DFT results

crystal & space group & functional & remark & net magnetic moment μ [μ_B/atom] \\
\hline
Ho$_{4}$GaS$_{3}$ & Pm-3m & GGA-PBEsol & 4f moments left out & 0.00 \\
Cu$_{2}$InAlS$_{4}$ & I-4 & r2SCAN+rVV10 & - & 0.00 \\
LiCr$_{2}$Mo$_{3}$O$_{12}$ & P-1 & r2SCAN+U & - & 0.00 \\
SrSn$_{3}$Te$_{4}$ & Pm-3m & r2SCAN+rVV10 & - & 0.00 \\
MgHgSe$_{2}$ & I-42d & r²SCAN & - & 0.00 \\
MoNiP & P-62m & r²SCAN & - & 0.00 \\
BiSbTeSe2 & R3m & r2SCAN+rVV10 & - & 0.00 \\
Y3Pd2Zn9 & Immm & r²SCAN & - & 0.00 \\